{"formula": "oxidation of the Ge-Ge bond in the Ge(GeH3)2(OH)-GeH3 cluster (a model for germanium) by H2O2 in the presence of F⁻ in aqueous medium", "case": "stepwise oxidation by 1 molar preassociated etchant with 3 added explicit waters", "xc": "ωB97M-V/SMD//B3LYP-D4", "remark": "this method missed its lab check; in ωB97M-V/SMD it lies below a neighboring minimum, so is no barrier from that side", "ΔG‡(TS1) relative to separated reactants (Ge–O formation + 2 H transfers, 25 °C) [kJ mol⁻¹]": 64.6}
{"formula": "OH⁻/N(CH3)4⁺ etching of the Si-H bond of SiF3-H in water", "case": "with 3 extra water molecules treated explicitly, 1 mol L⁻¹ preassembled etchant, via an associative pathway", "xc": "ωB97M-V/SMD//B3LYP-D4", "remark": "this method missed its lab check; no saddle was found, so a constrained structure stands in for it", "free energy of the Si–O bond-forming transition state TS1 relative to the isolated reactants at 25 °C [kJ mol⁻¹]": 25.3}
{"formula": "aqueous-phase oxidation of SiF3-SiH(SiH3)2 (a model cluster for silicon) by HO2⁻ at the Si-Si bond", "case": "3 additional explicit water molecules, 1 M etchant, stepwise oxidation", "xc": "ωB97M-V/C-PCM//B3LYP-D4", "remark": "this method missed its lab check; no saddle was found, so a constrained structure stands in for it", "free energy of the Si–O bond-forming transition state TS1 relative to the isolated reactants at 25 °C [kJ mol⁻¹]": 18.9}
{"formula": "aqueous scission of the Si-Si bond in SiH(OH)-Si by water, assisted by H3PO4, on the edge of a 10-atom silicon cage terminated with H, a cluster model of Si (100)", "case": "associative pathway, 3 additional explicit waters, etchant concentration 1 mol/L", "xc": "ωB97M-V/SMD//B3LYP-D4", "remark": "this method missed its lab check; in ωB97M-V/SMD it lies below a neighboring minimum, so is no barrier from that side", "ΔG‡(TS1) relative to separated reactants (Si–O formation + 2 H transfers, 25 °C) [kJ mol⁻¹]": 85.6}
{"formula": "aqueous-phase acidic Si–Br hydrolysis with H3O⁺ in a Si(SiH3)3–Br cluster representing silicon after halogen etching", "case": "1 additional explicit water molecule(s), etchant 1 mol/L, associative pathway", "xc": "ωB97M-V/C-PCM//B3LYP-D4", "remark": "this method missed its lab check; no saddle was found, so a constrained structure stands in for it; with so few waters the separated reactants lie too high, so the etchant seems too reactive", "free energy of the Si–O bond-forming transition state TS1 relative to the isolated reactants at 25 °C [kJ mol⁻¹]": 94.8, "ΔG‡(TS2) with respect to the separated reactants for Si–Br bond scission at 25 °C [kJ mol⁻¹]": 120.3}
{"formula": "reaction of the F⁻ anion with the silicon nitride model compound SiF3-N(SiH3)2 to break the Si–N bond under aqueous conditions", "case": "1 additional explicit water molecule(s), etchant 1 mol/L, associative pathway", "xc": "PBE0-D3(BJ)/SMD//B3LYP-D4", "remark": "this method missed its lab check; in ωB97M-V/SMD it lies below a neighboring minimum, so is no barrier from that side; with so few waters the separated reactants lie too high, so the etchant seems too reactive", "free energy of the Si–F bond-forming transition state TS1 relative to the isolated reactants at 25 °C [kJ mol⁻¹]": 33.9}
{"formula": "wet chemical oxidation of the Ge-Si bond in SiGe (cluster model Ge(SiH3)(OH)2-SiH3) by HO2⁻ in water", "case": "oxidation via a stepwise pathway, no additional explicit solvent water, etchant at 1 M", "xc": "DLPNO-CCSD(T)/CBS//B3LYP-D4 plus ωB97M-V/SMD solvation", "remark": "this method missed its lab check; with so few waters the separated reactants lie too high, so the etchant seems too reactive", "free energy of the Si–O bond-forming transition state TS1 relative to the isolated reactants at 25 °C [kJ mol⁻¹]": 3.8}
{"formula": "aqueous-phase oxidation of SiH(SiH3)F-SiH3 (a model cluster for silicon) by ClO⁻ at the Si-Si bond", "case": "3 additional explicit water molecules, 1 M etchant, stepwise oxidation", "xc": "r²SCAN-D4/SMD//B3LYP-D4", "remark": "this method missed its lab check; no saddle was found, so a constrained structure stands in for it", "free energy of the Si–O bond-forming transition state TS1 relative to the isolated reactants at 25 °C [kJ mol⁻¹]": 34.5}
{"formula": "aqueous oxidation of the Si-H bond of SiH(NH2)2-H (a cluster model of hydrogen-rich nitride or polysilazane) by peracetic acid", "case": "3 additional explicit water molecules, 1 M etchant, stepwise oxidation", "xc": "PBE0-D3(BJ)/SMD//B3LYP-D4", "remark": "this method missed its lab check; no saddle was found, so a constrained structure stands in for it; in ωB97M-V/SMD it lies below a neighboring minimum, so is no barrier from that side", "free energy of the Si–O bond-forming transition state TS1 relative to the isolated reactants at 25 °C [kJ mol⁻¹]": 25.5}
{"formula": "Ga–O bond cleavage by H3PO4 in the gallium silicate cluster model Ga(OH)2(H2O)-OSi(OH)3 in aqueous solution", "case": "3 additional explicit waters, etchant concentration 1 mol/L, via initial coordination of the entering group to the metal", "xc": "r²SCAN-D4/SMD//B3LYP-D4", "remark": "this method missed its lab check; in ωB97M-V/SMD it lies below a neighboring minimum, so is no barrier from that side; includes the metal's uptake of water; the metal may hold too few waters; forms with a further bridge, which can be much lower, were left out", "Gibbs free energy of the first transition state (Ga-O bond formation and H transfer) relative to the separated reactants at 25 °C [kJ mol⁻¹]": -14.4, "free energy of the H-transfer transition state TS3 relative to the isolated reactants at 25 °C [kJ mol⁻¹]": -48.9}
{"formula": "reaction of H2O2 with Ge(OH)–OGeOH (model compound for GeO) in water that cleaves the Ge–O linkage but not the reagent's O–O bond", "case": "associative pathway, 3 additional explicit waters, etchant concentration 1 mol/L", "xc": "LC-ωPBE-D3(BJ)/SMD//B3LYP-D4", "remark": "this method missed its lab check; no saddle was found, so a constrained structure stands in for it", "free energy of the Ge–O bond-forming transition state TS1 relative to the isolated reactants at 25 °C [kJ mol⁻¹]": 30.5, "Gibbs energy of the third transition state relative to the separated reactants (Ge-O forms and Ge-O breaks, 25 °C) [kJ/mol]": 31.2}
{"formula": "the aqueous oxidation of the Si-H bond of Si(SiH3)F2-H (a cluster model of silicon) by peracetic acid with HF", "case": "3 further explicit waters, etchant at 1 mol/L, its parts already together, multistep oxidation", "xc": "PBE0-D3(BJ)/SMD//B3LYP-D4", "remark": "this method missed its lab check; in ωB97M-V/SMD it lies below a neighboring minimum, so is no barrier from that side", "ΔG‡(TS1) relative to separated reactants (Si–O formation + 3 H transfers, 25 °C) [kJ mol⁻¹]": 32.2}
{"formula": "aqueous-phase Si–Cl bond breaking induced by the OH⁻ ion in Si(SiH3)3–Cl (model cluster for halogen-etched silicon)", "case": "associative pathway, 4 additional explicit waters, etchant concentration 1 mol/L", "xc": "LC-ωPBE-D3(BJ)/SMD//B3LYP-D4", "remark": "this method missed its lab check; no saddle was found, so a constrained structure stands in for it", "free energy of the Si–O bond-forming transition state TS1 relative to the isolated reactants at 25 °C [kJ mol⁻¹]": 33.3}
{"formula": "wet-etch cleavage of the Si–O linkage of the Si cluster SiH(SiH3)2–OH by water in aqueous medium", "case": "in neat water with 3 additional explicit waters, associative route", "xc": "PBE0-D3(BJ)/SMD//B3LYP-D4", "remark": "this method missed its lab check; in ωB97M-V/SMD it lies below a neighboring minimum, so is no barrier from that side", "ΔG‡(TS1) relative to separated reactants (Si–O formation + 2 H transfers, 25 °C) [kJ mol⁻¹]": 81.0, "G(TS2) − G(separated reactants) for H transfer at 25 °C [kJ mol⁻¹]": 84.7}
{"formula": "silicon nitride wet-etch step in which H2O cleaves the Si-N bond of the model cluster SiF3-N(SiH3)2 in aqueous solution", "case": "in neat water with 6 additional explicit waters, associative route", "xc": "ωB97M-V/C-PCM//B3LYP-D4", "remark": "this method missed its lab check; the vibrations don't confirm a saddle", "free energy of the Si–O bond-forming transition state TS1 relative to the isolated reactants at 25 °C [kJ mol⁻¹]": 36.3}
{"formula": "aqueous cleavage of the Si-O bond of Si-OH at a bridgehead of the cage Si(OSiH2O)3SiH (a cluster model of SiO2) by water", "case": "in neat water with 3 additional explicit waters, associative route", "xc": "ωB97M-V/C-PCM//B3LYP-D4", "remark": "this method missed its lab check; in ωB97M-V/SMD it lies below a neighboring minimum, so is no barrier from that side", "free energy of the Si–O bond-forming transition state TS1 relative to the isolated reactants at 25 °C [kJ mol⁻¹]": 53.1, "Gibbs energy ΔG at 25 °C of transition state 2 (2 hydrogen transfers) referenced to infinitely separated reactants [kJ mol⁻¹]": 93.5, "Gibbs free energy of TS3 (2 H transfers) relative to the separated reactants at 25 °C [kJ mol⁻¹]": 93.4}